First-principles data

At the r2SCAN meta-GGA level, half-Heusler TaPtGa (remark: without LO-TO splitting) shows a top optical phonon of 201 cm⁻¹.
According to r2SCAN+D3(BJ)-ATM, Nb3CuAg (I4mm) has a density of states within about 0.4 eV of the Fermi level of 0.580 states/eV per atom and an energy of mixing from Nb3Cu2 and Nb3Ag2 in the I4/mmm structure of 13.24 meV/atom.